{"formula": "soda niter (NaNO3)", "xc": "r2SCAN+rVV10", "density ρ [g/cm³]": 2.38, "energy above the lowest-energy combination of other phases [meV per atom]": -255, "cohesive energy [eV per atom]": 3.95, "experiment": "density 2.25 g/cm³ (soda-niter), cohesive energy 1795.4 kJ/mol (enthalpy of atomisation at 298 K)"}
{"formula": "Ti3Cr3O", "sg": "Fd-3m", "xc": "r2SCAN", "density ρ [g/cm³]": 6.03, "energy above the lowest-energy combination of other phases [meV per atom]": 98, "cohesive energy [eV per atom]": 4.68, "DOS at the Fermi level [per eV per atom]": 0.61}
{"formula": "TaNClF", "sg": "C2/m, monoclinic", "xc": "r2SCAN+rVV10", "density ρ [g/cm³]": 5.39, "cohesive energy [eV per atom]": 5.87}
{"formula": "PtNi3N", "sg": "Pm-3m, cubic", "xc": "r2SCAN", "density ρ [g/cm³]": 11.86, "energy above the lowest-energy combination of other phases [meV per atom]": 41, "DOS at the Fermi level [per eV per atom]": 1.09}